{"formula": "AgCu2Sc3Se6", "sg": "P31m", "case": "temperature: 900, bands: hse06, carriers: holes, doping: 19", "xc": "AMSET without the carriers' screening of phonons (r²SCAN's bands fitted to HSE06's, with spin-orbit coupling)", "AMSET thermopower at 900 K for 10¹⁹ cm⁻³ hole doping [μV/K]": 470, "AMSET power factor S²σ at optimal hole doping at 900 K [μW/(cm K²)]": 18.6, "p-type PF_max (AMSET, best axis, 900 K) [μW/(cm K²)]": 20.4, "AMSET peak σS² along the most favorable axis divided by σS² along the least favorable axis at equal p-type doping and 900 K": 1.2, "p-type zT_max at 900 K for an assumed κ_lat": 0.87}
{"formula": "calcium thorium tantalum oxide CaThTa2O8", "sg": "C2", "xc": "PBEsol", "magnetic moment per atom [μB per atom]": 0.0}